First-principles data

| Compound | Space group | Case | Functional | Remark | Result |
|---|---|---|---|---|---|
| SrCuIn3 | I4mm, tetragonal | - | DFT-PBEsol | - | DOS within ~0.4 eV of EF 0.393 states/eV per atom |
| Ag6ZnGa | P4/mmm | neutral Zn interstitial, 32-atom cell | SOGGA | - | DOS within ~0.4 eV of EF 0.285 states/eV per atom |
| YbRu2Ge2 | I4/mmm | Fe substituting for Ru, 1 in 10 | PBEsol+SOC | 4f moments left out | DOS within ~0.4 eV of EF 0.630 states/eV per atom; net μ_spin per cell 1.666 μ_B; max. atomic spin moment ms 1.658 μ_B; largest magnitude of the atomic orbital moment μL 0.049 μ_B |
| BaCaCuAl | R3m | - | OFR2 | - | DOS within ~0.4 eV of EF 0.900 states/eV per atom |
| Au12Ag3Zn | P4/mmm | - | DFT (LDA) | - | DOS within ~0.4 eV of EF 0.281 states/eV per atom |
| SrAgCu | I-4m2, tetragonal | - | DFT-PBEsol | - | DOS within ~0.4 eV of EF 0.410 states/eV per atom |
| ordered AlAs0.5Sb0.5 | Cm, monoclinic | Ge substituting for Sb (site 2 of 3), 1 of 8 replaced | DFT-HSE06 | - | DOS within ~0.4 eV of EF 0.259 states/eV per atom |
| ordered NbWS0.5Te3.5 | P3m1, trigonal | Cl substituting for S, 1 of 4 replaced | DFT-HSE06 | - | DOS within ~0.4 eV of EF 0.385 states/eV per atom |
| UCo2Si2 | Fmmm | neutral U vacancy, 30-atom cell | DFT-PBEsol | doubtful | DOS within ~0.4 eV of EF 1.471 states/eV per atom; net μ_spin per cell 2.249 μ_B; max. atomic spin moment ms 1.331 μ_B |
| Ca3Ir2Ga | R-3c, rhombohedral | neutral Ir interstitial, 24-atom supercell | DFT (LDA) | - | DOS within ~0.4 eV of EF 0.496 states/eV per atom |
| Fe6Pt3PdNi2 | P4/mmm, tetragonal | Cr substituting for Fe (site 1 of 3), 8.33% Cr substitution | DFT-r2SCAN | - | DOS within ~0.4 eV of EF 0.709 states/eV per atom; spin polarization P close to the Fermi level -43.25 %; net μ_spin per cell 42.97 μ_B; max. atomic spin moment ms 3.282 μ_B |
| omega-titanium | - | - | vdW-DF3-opt1 | - | DOS within ~0.4 eV of EF 1.218 states/eV per atom |
| Mn4CrSe8 | R-3m, rhombohedral | - | BEEF-vdW | - | DOS within ~0.4 eV of EF 0.546 states/eV per atom; spin polarization P close to the Fermi level -19.45 %; max. atomic spin moment ms 3.964 μ_B |
| YGaGe | P3m1, trigonal | neutral Ga on the Ge site, 24-atom supercell | DFT (LDA) | - | DOS within ~0.4 eV of EF 0.216 states/eV per atom |
| CaRhSn2 | P2_1/m, monoclinic | - | AM05 | - | DOS within ~0.4 eV of EF 0.412 states/eV per atom |
| Ga2Al3N3P2 | R3m | Mg substituting for Al (next to 1 N), 1 in 12 | MS1 | - | DOS within ~0.4 eV of EF 0.086 states/eV per atom |